tetragonal intermetallic MnFeAl4 (space group P4/mmm); WC; net spin moment: 0.16 μ_B/atom
Mg3RuRh2Sn3 (space group P-62m); r2SCAN+D3(BJ)-ATM; E_form: -0.40 eV atom⁻¹
tetragonal intermetallic VCoPtPd (space group I-4m2); DFT-PBEsol (remark: doubtful); DOS within ~0.4 eV of E_F: 1.044 states/eV per atom; spin polarization around the Fermi energy: -37.28 %; maximum site-projected spin moment: 1.061 μB
trigonal In2SnSiO6 (space group P31m); HLE16; m_e*: 0.29 m₀
(010)-oriented monoclinic intermetallic Sc2PtSn surface (space group P2_1/m), 8.8 Å film; DFT-HSE06 (remark: doubtful: it includes the strain energy of another functional's geometry); γ_surf: 1.42 J m-2
hexagonal Mn6Ge2P (space group P-62m); DFT-r2SCAN; net spin moment: 1.98 μ_B/atom
monoclinic Nb2Mo2S7Se (space group Pm), neutral missing sulfur atom (site 6 of 7), 24-atom cell, from the pure elements; BEEF-vdW (remark: doubtful: it includes the strain energy of another functional's geometry); ΔE_f: 2.74 eV
tetragonal barium copper nitride Ba2CuN2 (space group I4/mmm), strontium-for-barium substitution, 1 in 10; SCAN+rVV10 (remark: doubtful: it includes the strain energy of another functional's geometry); substitution energy E_sub: -0.11 eV